{"formula": "Pt3Pd", "sg": "P63/mmc", "case": "(0001) surface, 9.3-Å-thick slab", "xc": "r2SCAN+D3(BJ)-ATM", "workfunction [eV]": 5.63}